Computed values

Q: What does HSE06 on r2SCAN geometries give for an H atom (neighbours Ga at 1.69 Å (which has 3 O), In at 1.87 Å (4 O); nearest O at 2.71 and 2.73 Å) at an O vacancy holding two H (charge +2; as one H on metal and a hydroxyl; the missing O was bonded to 2 In and 1 Ga; nearest metals Ga at 1.8 Å, In at 2.1 Å, In at 2.5 Å, Ga at 2.9 Å and Zn at 3.1 Å) in amorphous indium gallium zinc oxide with an atomic ratio of In:Ga:Zn = 2:3:1 (remark: such values missed their lab check, which had only other elements; a learned potential made the glass)?
A: The ²H quadrupole coupling constant C_Q is 0.087 MHz and the electric field gradient asymmetry parameter is 0.07.

Q: What does LAK on r2SCAN geometries give for an H atom (neighbours Ga at 1.52 Å (which has 3 O); nearest O at 2.53 and 2.55 Å) at an O vacancy holding one H (charge -1; as H on metal; the missing O was bonded to 3 Ga; nearest metals Ga at 1.6 Å, Ga at 1.9 Å, Ga at 2.1 Å, Ga at 3.2 Å and Ga at 3.4 Å) in non-crystalline Ga2O3 (remark: such values missed their lab check, which had only other elements; a learned potential made the glass; metals trap two of the electrons)?
A: The ²H quadrupole coupling constant C_Q is 0.086 MHz and the electric field gradient asymmetry parameter is 0.03.

Q: What does HSE06 on r2SCAN geometries give for an H atom (neighbours In at 1.77 Å (which has 5 O), In at 2.28 Å (6 O); nearest O at 2.25 and 2.55 Å) at an O vacancy holding two H (charge 0; as two H on metals; the missing O was bonded to 2 In and 1 Zn; nearest metals Zn at 1.9 Å, In at 2.2 Å, In at 2.4 Å, Zn at 3.2 Å and In at 3.4 Å) in amorphous InZnO_x (In/Zn = 5/1) (remark: such values missed their lab check, which had only other elements; a learned potential made the glass; the structure isn't a minimum in HSE06)?
A: The ²H quadrupole coupling constant C_Q is 0.046 MHz and the electric field gradient asymmetry parameter is 0.40.

Q: What does r2SCAN meta-GGA give for an H atom (of a hydroxyl; nearest O at 0.998 and 1.75 Å; its O has Ga at 1.97 Å (which has 4 O), Ga at 1.98 Å (5 O), In at 2.42 Å (6 O)) at interstitial H (charge -1; as a hydroxyl; nearest metals Ga at 2.3 Å, Ga at 2.5 Å, Ga at 2.5 Å, Ga at 2.6 Å and In at 3.0 Å) in amorphous InGaO_x (In/Ga = 1/2) (remark: such values missed their lab check, which had only other elements; a learned potential made the glass; metals trap two of the electrons, and in HSE06 such forms are almost never as stable as charge +1; includes a lasting rearrangement of the glass)?
A: The ²H quadrupole coupling constant C_Q is 0.198 MHz and the electric field gradient asymmetry parameter is 0.08.